DFT results

| compound | space group | functional | remark | photon energy at which the absorption coefficient reaches 1 μm⁻¹ [eV] |
|---|---|---|---|---|
| KAuI3 | #12 | r2SCAN+rVV10 with independent particles and HSE06's gap, where absorption reaches 1 per μm | by direct transitions alone, 0.02 eV above the indirect gap | 1.05 |